Simulation summary

Task: estimate the r²SCAN ΔSCF on r²SCAN+rVV10 geometries result for a C atom (bonded to 2 H and 2 C; one of 5 alike) of intact adsorbed (1,5-cyclooctadiene)(ethylcyclopentadienyl)iridium on (111) surface of iridium with 25% of its fcc hollows occupied by oxygen in a 2×2 superstructure (adsorbed at an areal density of 0.98/nm²) (remark: its lab check passed, but had no case like this; the hole is probably overscreened in this small cell; a charge-transfer final state, so the main line may lie higher).
Answer: C 1s core-level binding energy (CLBE, Fermi-level reference, aligned to one measured peak) 285.42 eV

Task: estimate the PBEsol on HSE06 geometries result for a Mn atom occupying a Ga lattice site paired with a F atom occupying a N lattice site in GaN (charge +2, spin 2, about Cs symmetry, nucleus: Ga with 4 N at 1.93 to 1.95 Å, 3.25 Å from the atom with the most spin, mean of 2 alike) (remark: the isotropic part lacks core polarization).
Answer: isotropic hyperfine parameter a(⁶⁹Ga) 21.0 MHz and anisotropic part (A∥ − a_iso)/2 of the ⁶⁹Ga hyperfine interaction 1.45 MHz